{"formula": "S3V", "sg": "P-1, No. 2", "case": "[100], [010] shear strain component = +1.5%", "xc": "r2SCAN+D3(BJ)", "magnetization M [μ_B/atom]": 0.00}
{"formula": "C10H24Cu2N4O8", "sg": "P-1", "xc": "rVV10", "remark": "not the ground state", "magnetization M [μ_B/atom]": 0.04}
{"formula": "CsCuF3", "sg": "P4/mbm", "xc": "HSE06", "magnetization M [μ_B/atom]": 0.20}
{"formula": "Cr2HfN2V", "sg": "Amm2, No. 38", "xc": "optB86b-vdW", "magnetization M [μ_B/atom]": 0.21}
{"formula": "D03 Fe3Si", "case": "uniaxial strain ∥ [111]: -1.5%", "xc": "r2SCAN", "magnetization M [μ_B/atom]": 1.62, "measured": "unstrained Fe3Si (D0_3, Fm-3m): saturation moment per atom = 1.15 μB (polycrystal, 300 K, MPMS magnetometry)"}
{"formula": "Al3Co3Pt2", "sg": "R-3m, No. 166", "xc": "PBEsol", "magnetization M [μ_B/atom]": 0.54}
{"formula": "PtRu4V5", "sg": "P4/mmm, No. 123", "case": "in the V5Ru4Co lattice", "xc": "BLYP", "magnetization M [μ_B/atom]": 0.32}
{"formula": "MnNiZn6", "sg": "I4/mmm, No. 139", "case": "at 6 GPa", "xc": "LDA", "magnetization M [μ_B/atom]": 0.00}
{"formula": "CrNi6Pd", "sg": "P4/mmm, No. 123", "xc": "PBEsol", "magnetization M [μ_B/atom]": 0.00}
{"formula": "Ca2CuF8", "sg": "C2/m, No. 12", "case": "(010)-plane biaxial strain: +3%", "xc": "PBEsol", "magnetization M [μ_B/atom]": 0.09}
{"formula": "AlCrFe2", "sg": "F-43m, No. 216", "xc": "LDA", "remark": "doubtful", "magnetization M [μ_B/atom]": 0.69, "measured": "AlCrFe2 (L21, Fm-3m): saturation moment per atom = 0.417 μB (4.2 K)"}
{"formula": "GeMnS3", "sg": "Cmcm, No. 63", "xc": "r2SCAN", "magnetization M [μ_B/atom]": 0.72}